1. WMoSe2Te2 (No. 156), neutral antisite selenium on the tellurium sublattice (Se_Te) (next to 3 Mo), 24-atom supercell: rev-vdW-DF2 average outward movement of the atoms coordinating the defect site -0.036 Å, largest host-atom relaxation distance 0.037 Å
2. GeBi2Te4 (No. 166), neutral antisite bismuth on the germanium sublattice (Bi_Ge), 28-atom supercell: rev-vdW-DF2 average outward movement of the atoms coordinating the defect site 0.125 Å, largest host-atom relaxation distance 0.194 Å
3. Au2InSnSb2 (No. 160), neutral antimony vacancy (V_Sb) (10-fold site), 24-atom supercell: GGA-PBE average outward movement of the atoms coordinating the defect site -0.095 Å, largest host-atom relaxation distance 0.198 Å
4. YRu3AlSi (P-6m2), neutral Ru-on-Al antisite, 36-atom cell: GGA-PBEsol average outward movement of the atoms coordinating the defect site -0.007 Å, largest host-atom relaxation distance 0.043 Å